First-principles data

Calculations on SrCu2P2 (I4/mmm) with DFT (PBEsol) yield a density of states within about 0.2 eV of the Fermi level of 0.304 states/eV per atom.

Calculations on WAlN$_2$ (P3m1, #156) with DFT (r2SCAN) yield a density of states within about 0.2 eV of the Fermi level of 0.650 states/eV per atom, a mean Fermi velocity of 2.417 10⁵ m/s, a Drude plasma energy (mean over directions) of 3.411 eV, a Drude plasma energy (in the basal plane) of 3.215 eV, a Drude plasma energy (along c) of 3.773 eV and a resistivity times mean free path, ρλ (mean over directions) of 11.87 10⁻¹⁶ Ω m².

Calculations on TiRhAl$_2$ (P3m1, #156) with PW91 yield a density of states within about 0.2 eV of the Fermi level of 0.954 states/eV per atom and a mean Fermi velocity of 2.073 10⁵ m/s.

Experimentally, unstrained Ag (Fm-3m) has a plasma energy of 9.1 eV (300 K, infrared Drude fit), a plasma energy of 9.17 eV (Drude fit to measured dielectric function) and a plasma energy of 8.88 eV (Drude fit to reflectance). Calculations on Ag (Fm-3m) (+1.5% biaxial strain in the (001) plane, other dimensions held) with DFT (LDA) yield a density of states within about 0.2 eV of the Fermi level of 0.257 states/eV per atom, a mean Fermi velocity of 14.59 10⁵ m/s, a Drude plasma energy (mean over directions) of 9.326 eV, a Drude plasma energy (in the basal plane) of 9.328 eV, a Drude plasma energy (along c) of 9.323 eV and a resistivity times mean free path, ρλ (mean over directions) of 8.345 10⁻¹⁶ Ω m².

Calculations on TaGa3 (I4/mmm) (+2.4% biaxial strain in the (001) plane, other dimensions held) with DFT (PBE) yield a density of states within about 0.2 eV of the Fermi level of 0.267 states/eV per atom, an energy relative to the unstrained cell of 18.14 meV/atom and a mean in-plane stress, positive in tension of 6.630 GPa.

With optB88-vdW, we obtain for A15 V$_3$Pt a density of states within about 0.2 eV of the Fermi level of 1.354 states/eV per atom.

With DFT (r2SCAN), we obtain for KSnP (P6$_3$/mmc, #194) a density of states within about 0.2 eV of the Fermi level of 0.549 states/eV per atom.

With DFT (PBEsol), we obtain for Cu$_2$PdH$_2$ (I4/mmm, #139) a density of states within about 0.2 eV of the Fermi level of 0.247 states/eV per atom, a Drude plasma energy (mean over directions) of 5.540 eV, a Drude plasma energy (in the basal plane) of 5.681 eV, a Drude plasma energy (along c) of 5.244 eV, a resistivity times mean free path, ρλ (mean over directions) of 11.28 10⁻¹⁶ Ω m² and a resistivity times mean free path, ρλ (in the basal plane) of 9.570 10⁻¹⁶ Ω m².

With LDA (VWN), we obtain for ScAu2 (I4/mmm) a density of states within about 0.2 eV of the Fermi level of 0.358 states/eV per atom and a mean Fermi velocity of 5.736 10⁵ m/s.

Calculations on CuAl$_3$ (I4/mmm, #139) with DFT (PBE) yield a density of states within about 0.2 eV of the Fermi level of 0.340 states/eV per atom and a mean Fermi velocity of 12.78 10⁵ m/s.

Calculations on B2 VRu with optB88-vdW yield a density of states within about 0.2 eV of the Fermi level of 1.666 states/eV per atom and a mean Fermi velocity of 2.990 10⁵ m/s.

With DFT (LDA), we obtain for Ta2VN3 (P-6m2) (on the lattice of Ta2NbN3) a density of states within about 0.2 eV of the Fermi level of 0.086 states/eV per atom.